Computed values

formula & space group & case & theory & remark & E_vac − E_VBM [eV] \\
\hline
orthorhombic AgHS & Aem2 & 2D sheet, thickness of 2 layers & rVV10 & - & 5.4 \\
(100)-oriented tetragonal BeAg₂SnS₄ surface & I4̄2m & 10.5-Å-thick slab & mBEEF & - & 5.7 \\
NaSbS₂ (sodium antimony disulfide) & - & film with its surfaces parallel to the (001) planes, ≈11 Å thick, Na → Li substitution at the outermost Na sites & optB88-vdW & - & 5.1 \\
orthorhombic AlAsO₄ (aluminum arsenate) & Cmmm & (100) face, 6.0-Å-thick slab & r2SCAN+rVV10 & - & 8.3 \\
Hf₂PtSe₃Te₃ & - & sulfur replacing selenium (site 2 of 3) in a sheet, 1-in-9 replacement & HISS+SOC & - & 5.2 \\
WO₂Cl₂ (tungsten(VI) dichloride dioxide) & - & sulfur replacing chlorine in a sheet, x_S = 12.5% & HISS & doubtful & 8.3 \\
(100)-oriented monoclinic Ca₃Ag₂F₈ surface & P2/m & 13.3-Å-thick slab & r2SCAN+D3(BJ)-ATM & - & 5.7 \\
(010)-oriented monoclinic Cs₂BaI₄ surface & C2/m & 10.1-Å-thick slab & PBEsol & - & 5.5 \\
(0001)-oriented trigonal SrAg₂S₂ surface & P3̄m1 & 6.9-Å-thick slab & LDA & - & 4.8 \\
monoclinic Hf₃PtSe₈ & C2/m & 2D sheet, number of layers: 1 & HISS & - & 6.1 \\
GaAl₃P₃As & - & film with its surfaces parallel to the (112̄0) planes, approximately 10 Å thick, indexed in the unit cell of the ordered structure & PBEsol & - & 5.6 \\
Cs₂LaAgI₆ & - & film with its surfaces parallel to the (101̄0) planes, ≈7 Å thick, I → Br substitution at the outermost I sites & HSEsol & - & 5.8 \\